According to transition-state theory on optB88-vdW//r2SCAN+rVV10 (no better than guessing on published processes), the initial uptake of tetrakis(dimethylamido)hafnium with no inhibitor on W(110) (clean) vs. a-HfO2 (6.7 OH nm⁻²) (precursor at 10 Pa) (remark: r2SCAN+rVV10 missed its lab check on sticking probabilities; first steps on ideal surfaces, not a film's selectivity; one patch of a glass that a learned potential made; this approach missed its lab check on selectivity; uptake on W(110) may be too high) has a lg of the substrate-to-substrate uptake rate ratio, W(110) divided by HfO2, T = 150 °C of 0.0, a lg of the substrate-to-substrate uptake rate ratio, W(110) divided by HfO2, T = 250 °C of 0.0 and a lg of the substrate-to-substrate uptake rate ratio, W(110) divided by HfO2, T = 350 °C of 0.0.